Computed values

| Crystal | Case | Functional | Remark | Result |
|---|---|---|---|---|
| a free-standing (001) film of 6 cation layers cut from α-PbO2-type (Pbcn) SnO2 | indexed on a 4.7 × 5.7 × 5.2 Å cell, bare | r²SCAN+rVV10 | not checked against measurements; the k-mesh can miss a band edge | mean electron affinity χ of the two faces, referenced to the bulk conduction band minimum 6.32 eV |
| a free-standing (101) film of 6 cation layers cut from rutile (P42/mnm) TiO2 | at +2% biaxial strain, bare | one-shot HSE06 on r²SCAN+rVV10 orbitals and geometries | not checked against measurements; one-shot gaps come out too wide in this compound; the k-mesh can miss a band edge | mean electron affinity χ of the two faces, referenced to the bulk conduction band minimum 3.67 eV |
| slab model of the orthorhombic Pca21 ZrO2 (011) surface (free-standing, 8 cation layers) | polarization along c, 2 F⁻ adsorbed on the positive surface and 2 O replaced by F on the negative surface per 38 Å² cell | one-shot HSE06 on r²SCAN+rVV10 orbitals and geometries | not checked against measurements; it may have no barrier to the lower form; only metastable; the k-mesh can miss a band edge | depth of the bulk conduction band minimum below the vacuum level of the positive polar face 1.44 eV; EA (bulk band edge, negative polar face) 1.13 eV |
| unsupported (001) thin film of β-phase (C2/m) Ga2O3 with a thickness of 6 cation layers | planes indexed in a 12.2 Å × 3.0 Å × 5.8 Å cell, no surface passivation, after in-plane cell relaxation, using pre-relaxation areas | r²SCAN+rVV10 | not checked against measurements; the k-mesh can miss a band edge | mean electron affinity χ of the two faces, referenced to the bulk conduction band minimum 6.78 eV |